| Crystal | Symmetry | Case | Method | Result | measured |
|---|---|---|---|---|---|
| ordered Ge0.75Sn0.25O2 | Cmmm, No. 65 | - | PET-OMat-S (machine-learned potential) | average lattice thermal conductivity at 300 K 20.57 W/m·K; mean phonon thermal conductivity κph at 300 K, excluding phonon-isotope scattering 21.35 W/m·K | - |
| intermetallic Ru2Rh2Co | Immm, No. 71 | - | DFT-r2SCAN | heat of formation 0.1 eV atom⁻¹ | - |
| Ge5Si2C | Cmm2, No. 35 | - | optB88-vdW | density of states within about 0.2 eV of the Fermi energy 0.082 states/eV per atom | - |
| Fr2Li2Hg2TeSe3 | C2, No. 5 | - | vdW-DF-cx | electron band mass 0.11 m_e | - |
| AcAgOSe | P4/nmm, No. 129 | (110)-plane biaxial strain: +0.5% | DFT-r2SCAN | lowest Γ-point phonon frequency excluding acoustic modes (imaginary reported as negative) 39.75 1/cm; relative permittivity εr (electronic contribution, averaged over directions) 6.331; static refractive index n(0) averaged over directions 2.516 | - |
| Zr3V3C5N | P4/mmm, No. 123 | - | MACE-MPA-0 (machine-learned potential) | elastic stiffness coefficient c44 124.6 GPa; Poisson's ratio from the Hill-averaged bulk and shear moduli 0.240; longitudinal wave speed cL in a polycrystal 8.350 km/s; aggregate shear-wave velocity VS 4.885 km/s; Debye temperature derived from elastic moduli 722.1 K | - |
| NaLiRaSnSe4 | I-4, No. 82 | - | DFT-r2SCAN | heat of formation -1.3 eV atom⁻¹ | - |
| antifluorite K2S | - | +3% uniaxial strain parallel to [111] | DFT-PBEsol | lowest Γ-point phonon frequency excluding acoustic modes (imaginary reported as negative) 123.7 1/cm; average lattice thermal conductivity at 300 K 3.079 W/m·K; κL perpendicular to c at 300 K 3.185 W/m·K; κph ∥ c at 300 K 2.868 W/m·K; mean phonon thermal conductivity κph at 300 K, excluding phonon-isotope scattering 3.098 W/m·K | - |
| Sr2CuO2Cl | R-3m, No. 166 | - | DFT-PBEsol | static k value 8 | - |
| Ca2RuIrGaSi | Pmm2, No. 25 | shear strain of +6.75% between the [010] and [100] directions | LAK | density of states within about 0.2 eV of the Fermi energy 0.265 states/eV per atom | - |
| alpha-AgGaO2 | - | +1% uniaxial strain parallel to [11-20] | GW (G₀W₀@HSE06) | calculated energy band gap 2.4 eV | unstrained AgGaO2 (α, delafossite, R-3m): band gap = 2.38 eV |
| bismuth gallium fluoride BiGaF6 | R-3, No. 148 | (11-20)-plane biaxial strain: -0.5% | PET-OMAD-S (machine-learned potential) | volume per atom 15 Å3/atom | - |
| ordered Ti3In0.5Ga0.5 | P-6m2, No. 187 | in the unit cell of Ti6InBi | r²SCAN+SOC | density of states within about 0.2 eV of the Fermi energy 0.861 states/eV per atom | - |
| HfTiN2S | I4mm, No. 107 | +1% (001) biaxial strain, out-of-plane dimension fixed | DFT-r2SCAN | lowest Γ-point phonon frequency excluding acoustic modes (imaginary reported as negative) 72.35 1/cm | - |
| wolframite-type MgMoO4 | - | - | DFT-r2SCAN | heat of formation -2.5 eV atom⁻¹ | MgMoO4 (C2/m): formation enthalpy = -329.9 kcal/mol (298 K) |
| Ti2W | I4/mmm | - | RPA@r²SCAN | heat of formation 0.1 eV atom⁻¹ | - |